compound	symmetry	system	theory	remark	result
dimerized Ge(100) (2×1) with a monolayer of H, one on each dimer atom	-	N atom (in C4H13N2Si; bonded to 2 C and Si; one of 2 alike) of the adsorbed product of the step Ge-H* + SiH(NMe2)3 → Ge-SiH(NMe2)2* + HNMe2, θ = 0.78 nm⁻²	r2SCAN on r2SCAN+rVV10 geometries	the product may have lower forms	ground-state Bader charge of N -1.56 e; Bader charge on N in the core-hole state, including the charge of the hole -1.35 e; increase in the adsorbate's Bader electron population with the core hole (an overestimate of the charge transfer) 0.37
F(ads) on Pt(111)	-	-	detailed balance with unit sticking on optB88-vdW//rev-vdW-DF2	the same calculation in rev-vdW-DF2 missed its lab check on binding energies	log10(k_d/s⁻¹) for desorption at 200 °C -18.1; log10(k_d/s⁻¹) for desorption at 300 °C -12.5; log10(k_d/s⁻¹) for desorption at 400 °C -8.6
low-cristobalite SiO2(101) (single-silanol coverage: 4.9 nm⁻²)	-	band of the Hf-Cl stretch of Cl bonded to Hf (one mode per cell) at the reacting site after the step O-HfCl3* + H2 → O-HfHCl2* + HCl (earlier: HfCl4 binds at O-H and loses Cl as HCl), cell covering 1.6 square nanometres	GGA-PBEsol	not checked against measurements; the product may have lower forms	I_IR per cell (E ⊥ surface) 39 km/mol
uncovered (111) face of iridium	-	surface Ir atom (bonded to 9 Ir, and to Cl of the adsorbate; 0.1 Å above the adsorbate-free surface's top heavy atom; one of 2 alike) beside intact adsorbed NbCl5, θ = 0.98 nm⁻²	r2SCAN ΔSCF on r2SCAN+rVV10 geometries	its lab check passed, but had no case like this	Ir 4f7/2 binding energy (referenced to the Fermi level, calibrated to one measured line) 60.63 eV; ΔE_B(Ir 4f7/2) relative to the substrate line -0.18 eV; initial-state contribution to the Ir 4f7/2 core-level shift relative to the substrate peak -0.23 eV; screening component of the substrate-referenced iridium 4f7/2 binding-energy shift 0.05 eV
monoclinic ZrO2	P21/c	Te on O's site, charge +1, spin 1/2, on the O site with 3 Zr at a mean 2.09 Å, about C1 symmetry, nucleus: Zr with 6 O at 2.04 to 2.31 Å and 1 Te at 2.71 Å, 2.71 Å from the atom with the most spin	HSE	this charge is never the stable one; the isotropic part is numerically unsure by about 3 MHz; the isotropic part lacks core polarization	isotropic hyperfine parameter a for zirconium-91 -61.6 MHz
NH2/NH-terminated β-Si3N4(0001) (6.0 NH2/nm², 6.0 NH/nm²)	-	etch step (*N)2(*NH)Si(SH) + HF(g) + H2O(g) → (*N)2(*NH)SiF + H2O(g) + H2S(g) (HF replacing SH, with H2O as the proton's relay), computational cell spanning 1.50 nm² in the surface plane	RPBE//r2SCAN+rVV10	r2SCAN+rVV10 missed its lab check on barriers; a barrierless path may exist; a higher saddle may lie on the way	activation energy from the adsorbed state 2.01 eV
the gas-phase protolysis IrH2F4 + H2 → IrH3F3 + HF	-	-	ωB97M-V//ωB97X-D3(BJ)	this method missed its lab check on transition metals' reaction enthalpies; a species has a lower, rearranged form; strong spin-orbit coupling is left out; a species is a high-lying quartet, not what would really form	ΔH_r(T = 298 K) 58.6 kJ mol⁻¹; reaction free energy ΔG at 100 °C and 1 bar 46.9 kJ mol⁻¹; reaction free energy ΔG at 200 °C and 1 bar 44.2 kJ mol⁻¹; reaction free energy ΔG at 300 °C and 1 bar 41.8 kJ mol⁻¹; reaction free energy ΔG at 400 °C and 1 bar 39.5 kJ mol⁻¹
Pt(111)/w-AlN(0001)/Pt(111) capacitor in short circuit	-	8 cation planes thick, fcc Pt strained to fit the film, abrupt single-domain model, with 1/3 H added for each outermost cation at its top interface, polarized toward the top interface	PBEsol on r2SCAN+rVV10 geometries	not checked against measurements; an electrode reconstructed	out-of-plane internal field E_int in the film (positive if parallel to the polarization) -0.7 MV/cm
the gas-phase protolysis SiClF(CH3)2 + HF → SiClF2CH3 + CH4	-	-	PBE0-D3(BJ)//ωB97X-D3(BJ)	-	ΔH_r(T = 298 K) -135.2 kJ mol⁻¹
gas-phase TS for protolytic formation of W(OOH)Cl5 from WCl6 and H2O2 with release of HCl	-	S = 0 pathway	ωB97X-V	-	H-Cl distance (forming bond) 1.46 Å; Mayer bond index for the forming H-Cl bond 0.62
hydroxylated (-111) surface of monoclinic HfO2 with 2.3 terminal OH/nm² and 2.3 bridging OH/nm²	-	band of the O-H stretch of hydrogen-bonded OH bonded to two Hf (2 modes per cell) at the reacting site before the step O-H* + MoOCl4 → O-MoOCl3* + HCl, cell covering 1.3 square nanometres	GGA-PBEsol	not checked against measurements; other bonds also changed, which the equation doesn't show; rough, from few k-points	in-plane IR intensity per cell (x + y) 5000 km/mol
amorphous Ga-Zn oxide (Ga:Zn = 1:1)	-	Ga atom (bonded to 4 O at 1.83 to 1.88 Å) (the lower in coupling of 2 such), defect-free, quenched sample 8	LAK on r2SCAN geometries	such values missed their lab check; a learned potential made the glass	⁷¹Ga quadrupolar coupling constant C_Q -8.1 MHz
amorphous In-Zn-O with In:Zn = 5:1	-	O atom (bonded to 4 In; 2.90 Å from the defect) at interstitial H (charge -1; as H on metal; nearest metals In at 1.9 Å, In at 1.9 Å, In at 3.1 Å, In at 3.3 Å and Zn at 3.4 Å)	HSE06 on r2SCAN geometries	such values missed their lab check; a learned potential made the glass; usually not the lowest form at this charge	C_Q(¹⁷O) 2.28 MHz
a free-standing (001) film of 6 cation layers cut from polar orthorhombic (Pca21) Hf0.5Zr0.5O2	-	polar axis c, Hf and Zr in alternate planes, 1×2 cell, with 2 × (OH⁻ added on the positive face and H⁺ added on the negative face), doped with 1 Y for Hf and 1 interstitial H per 53 Å² cell, dopants in the outermost cation layer at the polarization's positive face	LDA on r2SCAN+rVV10 geometries	not checked against measurements; includes a lasting rearrangement of the host	Y substitution energy, bixbyite Y2O3 and H2O in, monoclinic HfO2 out -1.390 eV per Y
freestanding (101)-oriented tetragonal Hf0.5Zr0.5O2 (P42/nmc) thin film with a thickness of 6 cation layers	-	orientation referred to a 3.6 × 3.6 × 5.2 Å cell, alternate Hf and Zr planes, clean slab, 2 Sc replacing Hf and 1 O vacancy per 45 Å² lateral cell, dopants in the second cation plane	LDA on r2SCAN+rVV10 geometries	the same calculation in r2SCAN+rVV10 missed its lab check; the doped film is only metastable; the doped film is only metastable with the dopants in the middle; includes a rearrangement of a face with the dopants in the middle	energy of segregation from the centre of the film (negative if favourable) -0.513 eV per Sc
H transfer from adsorbed SiH3N(CH3)2 to the surface, leaving adsorbed SiH2N(CH3)2, on Si-terminated C54-TiSi2(111) already bearing 3.7 N(CH3)2 per square nanometer	-	1.36 nm² of surface per periodic cell	optB88-vdW//rev-vdW-DF2	the same calculation in rev-vdW-DF2 missed its lab check on clean surfaces' barriers; the layer rearranges into a higher form than its reference, and a lower one may exist; any barrier to entering the layer is left out	saddle-point energy with respect to the gaseous reactant 0.09 eV
F interstitial at the Σ3 (111)[1-10] symmetric tilt grain boundary in CsCl-type IrAl	-	areal solute density 1/0.62 nm⁻²	RPBE	not checked against measurements	ground-state-site segregation energy from an interstitial site in bulk IrAl (negative if energetically favourable) -3.50 eV
theta-Al2O3	-	Hf_{Al} defect, 6-fold O-coordinated Al site, mean distance 1.93 Å, total magnetic moment 0 μB for q = +1 and 1 μB for q = 0	HSE	from an extrapolated curve; such barriers missed their lab check, and real ones can be far lower	classical e⁻ capture barrier (CCD curve crossing, q_initial = +1) 0.04 eV; E_b (Marcus), electron capture, q = +1 0.06 eV
rutile GeO2	P42/mnm	Mo_{Ge} defect, charge +1, spin 1/2, about D2h symmetry, nucleus: Mo with 6 O at 1.92 to 1.94 Å, part of the defect and with the most spin	HSE	not checked against measurements; the sign means little, as η is near 1	C_Q(⁹⁵Mo) -6.76 MHz; η_Q 0.96
SiO2 on strain-relaxed Si0.25Ge0.75(001)	-	O atom (bonded to 2 Si at 1.64 to 1.65 Å with an angle of 157°; 3.5 Å from the defect's centre; 1.8 Å into the amorphous SiO2 from the interface) at a Ge dangling bond (backed by two Ge and one Si) (charge 0; spin moment 1 μB; 0.5 Å into the Si0.25Ge0.75 from the interface) in a stack	r2SCAN ΔSCF on HSE06 geometries	atoms' shifts narrowly missed their lab check; one small model of the interface; the alloy is an ordered stand-in; the mean of any spin-split line	O 1s core-level shift relative to the same atom in the defect-free structure -0.05 eV
gas-phase reaction Ru(C2H5)Cp(CO)2 + Si(OH)2(OSiH3)2 → Ru(OSi(OH)(OSiH3)2)Cp(CO)2 + C2H6	-	second reactant: a molecular model of a geminal silanol; surface modeled: silica	ωB97X-D3(BJ)	-	Ru-O distance (new bond, first product) 2.06 Å; Mayer bond index for the Ru-O bond formed in the first product 0.61; Hirshfeld charge of Ru in the first product 0.41 e; new H–C bond length in the second product 1.10 Å; MBO of the newly formed H–C bond in product 2 0.98
CH3CH2O adsorbed on the Mo(110) surface precovered with 8.9 × 10^14 Cl atoms/cm²	-	1.12 nm² of surface per periodic cell	rev-vdW-DF2	this method missed its lab check on clean surfaces; the layer rearranges into a higher form than its reference, and a lower one may exist	ΔE_f (vs. CH4(g), H2O(g), H2(g)) 1.02 eV; change in E_ads with respect to the pristine surface (positive = less strongly bound) 1.18 eV
Ta2C	P-3m1	Ga diffusing by the vacancy mechanism, substituting for Ta, as a complex with a vacant Ta site	r²SCAN	-	transition-state gallium magnetic moment 0 μ_B; relaxation volume ΔV_rel at the transition state -4.2 Å³; nearest gallium-carbon distance at the transition state 2.20 Å; nearest gallium-tantalum distance at the transition state 2.78 Å
ZnF2(110)	-	reaction Zn* + 2 F* + 2 iPrOH(g) → Zn vacancy + Zn(OiPr)2(g) + 2 HF(g) at a top Zn atom (originally bonded to 5 F), 1.65 nm² cell	ωB97M-V//r2SCAN+rVV10	r2SCAN+rVV10 missed its lab check on which materials etch	overall ΔE per removed atom 4.53 eV
clean Co(0001) single-crystal surface	-	ordered monolayer of the phosphonic acid C18H39O3P (R-PO(OH)2 → RPO3* + H2, R = octadecyl), coverage 4.76 molecules nm⁻², 1 per surface cell	rev-vdW-DF2	not checked against measurements	SAM formation energy per molecule vs the unfunctionalized surface and gas-phase precursor (negative if exothermic) -2.85 eV; energy change per unit area on reaction of the gas with the uncoated surface (negative if energy is released) -13.6 eV/nm²; work function Φ of the uncoated substrate 5.24 eV
interstitial H in a non-crystalline In-Ga-Zn mixed oxide (In:Ga:Zn = 3:2:1 by moles of metal)	-	number of atoms: 174, sample index: 5	r2SCAN + transition-state theory	a learned potential made the glass; the activation energy is too high, to judge by measurements	log10 of the defect diffusion coefficient in cm²/s for charge state +1 at 100 °C -14.4; log10 of the defect diffusion coefficient in cm²/s for charge state +1 at 200 °C -12.0; log10 of the defect diffusion coefficient in cm²/s for charge state +1 at 300 °C -10.3
cleavage of hydrogen from surface-bound CHNH2, with CNH2 and H both staying adsorbed, on Ni2Al3(10-11) terminated by aluminum	-	-	optB88-vdW//rev-vdW-DF2	the same calculation in rev-vdW-DF2 missed its lab check	activation barrier relative to the adsorbed reactant 1.52 eV
amorphous In-Zn-O with In:Zn = 2:1	-	In atom (bonded to 6 O at 2.09 to 2.43 Å), defect-free quenched configuration #3	LAK on r2SCAN geometries	such values missed their lab check, which had only other elements; a learned potential made the glass	¹¹⁵In quadrupolar coupling constant C_Q 297 MHz
OH-terminated bixbyite In2O3(111) with a bridging OH density of 3.4 nm⁻²	-	surface In atom (bonded to 6 O; 1.7 Å below the adsorbate-free surface's top heavy atom) beside reacted acetylacetone (enol) (split into C5H7O2 (on In) and H (on O)), θ = 0.56 nm⁻²	r2SCAN ΔSCF on r2SCAN+rVV10 geometries	its calibration, in a metal, may not carry over; other products may be lower	E_B(In 3d5/2) (adsorbate-free surface E_vac = 0, calibrated to one experimental line) 448.53 eV
amorphous In-Ga-Zn oxide (In:Ga:Zn = 1:2:1)	-	O atom (bonded to 1 In and 2 Ga at 1.85 to 2.11 Å), defect-free, quenched sample 7	LAK on r2SCAN geometries	such values missed their lab check; a learned potential made the glass	C_Q(¹⁷O) 4.49 MHz
clean Cu(110) single-crystal surface	-	ordered monolayer of the amine C18H39N (R-NH2 → RNH2*, R = octadecyl), coverage 3.72 molecules nm⁻², 1 per surface cell	rev-vdW-DF2	this kind of calculation missed its lab check; such changes were mostly too negative; a thicker slab binds a little more weakly	change in work function after coating (Δφ) -2.23 eV
ordered In0.5Al0.5P	P-4m2	Li_{In} defect	HSE	a charge may not be stable; a further charge may be stable	highest stable charge state 0.00 e